tBuOH adsorbed on hydroxylated α-Al2O3(0001), with 15.3 bridging OH per nm² (coverage 0.73 per nm², intact) was studied in ωB97M-V//r2SCAN+rVV10 (remark: not checked against measurements), where its ΔE_ads (negative means binding) equals -0.84 eV.
Within rev-vdW-DF2//r2SCAN+rVV10, SiH2(NHtBu)2 adsorbed on bare InP(110) (coverage 0.68 per nm², intact) (remark: the same calculation in r2SCAN+rVV10 missed its lab check) is found to have a ΔE_ads (negative means binding) of -1.14 eV.
Within r2SCAN+rVV10//rev-vdW-DF2, N₂ on Co/Si-terminated CoSi(100) with 15.4 preadsorbed Si atoms per nm² (1.17 nm² cell) (remark: the same calculation in rev-vdW-DF2 missed its lab check on clean surfaces; the slab's lower magnetic state isn't used) is found to have a binding energy to the surface (negative if bound) of -0.14 eV.
Within RPBE-D3//r2SCAN+rVV10, SiH3(NMe2) adsorbed on Si0.5Ge0.5(100), with OH on each dimer's Si and H on its Ge, on alternate sides of the row (coverage 0.82 per nm², intact) (remark: not checked against measurements; one random arrangement of the alloy) is found to have a ΔE_ads (negative means binding) of -0.62 eV.
CF2 adsorbed on amorphous Si2N2O with 1.7 NH2, 3.4 OH and 3.4 NH per nm² (coverage 0.85 per nm², intact) was studied in r2SCAN+rVV10 (remark: not checked against measurements; one small patch, and a learned potential made the glass; the surface is metastable, as it has a lower form; at best metastable, as a reacted form is lower in r2SCAN+rVV10), where its ΔE_ads (negative means binding) equals -0.86 eV.
Within vdW-DF2, HF on the 0.25 ML fcc-O (2×2) precovered Pt(111) surface (coverage 0.94 per nm², intact) (remark: not checked against measurements) is found to have a ΔE_ads (negative means binding) of -0.26 eV.
Ru(C6H6)(chd) adsorbed on Ru(0001) precovered with 10.1 H per nm² (1.59 nm² cell, chd: 1,3-cyclohexadiene) was studied in r2SCAN+rVV10//rev-vdW-DF2 (remark: the same calculation in rev-vdW-DF2 missed its lab check on clean surfaces; the search may have missed a lower arrangement of the layer), where its binding energy to the surface (negative if bound) equals -1.83 eV and its E_ads − E_ads(clean surface), positive if weaker equals 0.32 eV.
OH on O-terminated TiN(111), with a full O layer occupying the next N layer's sites (coverage 1.08 per nm², intact) was studied in r2SCAN+rVV10 (remark: not checked against measurements; an idealized termination; a bond of the surface opens), where its ΔE_ads (negative means binding) equals -3.87 eV.
Within RPBE-D3//r2SCAN+rVV10, HCl on Ge(111) terminated by one H atom per surface Ge atom (coverage 0.80 per nm², intact) (remark: not checked against measurements) is found to have a ΔE_ads (negative means binding) of -0.15 eV.
Within r2SCAN+rVV10//rev-vdW-DF2, CpH adsorbed on Si-terminated IrSi(011) (axes b < a < c) (remark: the same calculation in rev-vdW-DF2 missed its lab check) is found to have a binding energy to the surface (negative if bound) of -2.28 eV and a formation energy relative to CH₄(g) and H₂(g) of 4.48 eV.
H2Se adsorbed on bare Co(0001) (coverage 1.19 per nm², intact) was studied in rev-vdW-DF2 (remark: the same calculation in r2SCAN+rVV10 missed its lab check; at best metastable, as a reacted form is lower in r2SCAN+rVV10), where its ΔE_ads (negative means binding) equals -0.82 eV.
Within r2SCAN+rVV10, CoCp(CO)2 adsorbed on hydroxylated anatase TiO2(001), with 4.7 terminal OH per nm² (coverage 0.78 per nm², intact) (remark: not checked against measurements; the real surface's reconstruction is left out) is found to have a ΔE_ads (negative means binding) of -0.81 eV.
Within HSE06-D3//r2SCAN+rVV10, Ta(NMe2)5 adsorbed on Si(110), with one H on each top Si atom (coverage 0.80 per nm², intact) (remark: not checked against measurements) is found to have a ΔE_ads (negative means binding) of -0.79 eV.
Cl adatom on Mo(321) precovered with 9.0 Cl atoms per nm² (1.11 nm² cell) was studied in rev-vdW-DF2 (remark: this method missed its lab check on clean surfaces; the layer rearranges into a higher form than its reference, and a lower one may exist), where its binding energy to the surface (negative if bound) equals -3.33 eV and its E_ads − E_ads(clean surface), positive if weaker equals 1.37 eV.
adsorbed AlI₃ on NiAl(110) (mixed Al/Ni termination, Al precoverage 12.8 nm⁻²) (0.94 nm² cell) was studied in rev-vdW-DF2 (remark: this method missed its lab check on clean surfaces), where its binding energy to the surface (negative if bound) equals -1.89 eV.
atomic O adsorbed on bare TaC(100) (coverage 0.78 per nm²) was studied in r2SCAN+rVV10 (remark: this method missed its lab check; a bond of the surface opens), where its ΔE_ads (negative means binding) equals -6.22 eV and its ΔE_ads relative to ½ O₂(g) equals -3.39 eV.
Within r2SCAN+rVV10, Ga₂Cl₆ on hydroxylated α-cristobalite SiO₂(101) with 4.9 Q3 silanols per nm² (coverage 0.61 per nm², intact) (remark: this method missed its lab check; partly dissociated, with a bond stretched by over 18%) is found to have a ΔE_ads (negative means binding) of -1.14 eV.
SiF₂ on Si-terminated C54 TiSi₂(111) with 17.6 preadsorbed Si atoms per nm² (1.36 nm² cell) was studied in rev-vdW-DF2 (remark: this method missed its lab check on clean surfaces; the surface itself rearranges; the layer rearranges into a lower form than its reference; the layer has a lower arrangement that the search missed; the search may have missed a lower arrangement of the layer), where its binding energy to the surface (negative if bound) equals -2.58 eV and its E_ads − E_ads(clean surface), positive if weaker equals -0.91 eV.
Within RPBE//rev-vdW-DF2, HI adsorbed on the Si-terminated TiSi(210) surface (b < c < a) (remark: the same calculation in rev-vdW-DF2 missed its lab check) is found to have a binding energy to the surface (negative if bound) of -0.19 eV.
Within r2SCAN+rVV10//rev-vdW-DF2, adsorbed CH₂NH on Si-terminated Mo₃Si(110) (remark: the same calculation in rev-vdW-DF2 missed its lab check) is found to have a binding energy to the surface (negative if bound) of -1.78 eV and an energy of formation from CH₄(g), NH₃(g) and H₂(g) of 0.91 eV.
C2H4 adsorbed on Al/Rh-terminated RhAl(110) was studied in r2SCAN+rVV10//rev-vdW-DF2 (remark: the same calculation in rev-vdW-DF2 missed its lab check), where its binding energy to the surface (negative if bound) equals -1.27 eV and its formation energy relative to CH₄(g) and H₂(g) equals 1.34 eV.
CoCp(CO)2 adsorbed on bare monoclinic HfO2(-111) (coverage 0.76 per nm², intact) was studied in HSE06-D3//r2SCAN+rVV10 (remark: not checked against measurements), where its ΔE_ads (negative means binding) equals -1.57 eV.
Within vdW-DF2, Ti(C5Me5)(OMe)3 adsorbed on bare Cu(111) (coverage 0.67 per nm², intact) (remark: the same calculation in r2SCAN+rVV10 missed its lab check) is found to have a ΔE_ads (negative means binding) of -0.80 eV.
1,2,4-triazole adsorbed on W(110), with half a layer of O in threefold hollows (2×1) (coverage 0.88 per nm², intact) was studied in r2SCAN+rVV10 (remark: not checked against measurements; at best metastable, as a reacted form is lower in r2SCAN+rVV10), where its ΔE_ads (negative means binding) equals -1.35 eV.
Within RPBE//rev-vdW-DF2, CH₃ adsorbed on the Hf/N termination of HfN(100) (remark: the same calculation in rev-vdW-DF2 missed its lab check; the program warned about an electronic state) is found to have a binding energy to the surface (negative if bound) of -2.18 eV and a formation energy relative to CH₄(g) and H₂(g) of 0.19 eV.
Within rev-vdW-DF2//r2SCAN+rVV10, atomic F adsorbed on fluorinated hexagonal La2O3(0001), with 15.0 F per nm² (coverage 0.83 per nm²) (remark: not checked against measurements; one of several forms of this termination; the surface is metastable, as it has a lower form; a bond of the surface opens) is found to have a ΔE_ads (negative means binding) of -3.21 eV and a ΔE_ads relative to ½ F₂(g) of -2.03 eV.
HfCl4 adsorbed on a free monolayer of MoSe2 (coverage 0.66 per nm², intact) was studied in rev-vdW-DF2//r2SCAN+rVV10 (remark: not checked against measurements), where its ΔE_ads (negative means binding) equals -0.41 eV.
Al(CH₃)₃ adsorbed on the Al-terminated RuAl(100) surface precovered with 14.9 Al atoms/nm² (1.07 nm² cell) was studied in RPBE//rev-vdW-DF2 (remark: the same calculation in rev-vdW-DF2 missed its lab check on clean surfaces; an adsorbed state may be short-lived; the layer is metastable), where its binding energy to the surface (negative if bound) equals 0.08 eV.
Within r2SCAN+rVV10, GaMe3 adsorbed on fluorinated bixbyite In2O3(111), with 3.4 bridging F per nm² (coverage 0.56 per nm², intact) (remark: not checked against measurements; at best metastable, as a reacted form is lower in r2SCAN+rVV10) is found to have a ΔE_ads (negative means binding) of -1.41 eV.
Within r2SCAN+rVV10, SiMe2(NMe2)2 adsorbed on hydroxylated rutile SnO2(110), with 4.7 terminal OH and 4.7 bridging OH per nm² (coverage 0.78 per nm², intact) (remark: not checked against measurements; depends on the slab's thickness) is found to have a ΔE_ads (negative means binding) of -0.80 eV.
Within r2SCAN+rVV10//rev-vdW-DF2, IrO₃ adsorbed on the Ir(211) surface (remark: the same calculation in rev-vdW-DF2 missed its lab check) is found to have a binding energy to the surface (negative if bound) of -5.10 eV and an E_form (ref. Ir(s), H₂O(g), H₂(g)) of 2.12 eV.
Within optB88-vdW//rev-vdW-DF2, HCl on Mo/N-terminated β-Mo₂N(001) (remark: the same calculation in rev-vdW-DF2 missed its lab check; some starts fell apart, so it may be short-lived) is found to have a binding energy to the surface (negative if bound) of -0.47 eV.